First-principles data

Formula	Symmetry	Theory	Density of states within about 0.4 eV of the Fermi level [states/eV per atom]
Ir5Hf3B2	P4/mbm, no. 127	v2-sregTM	0.309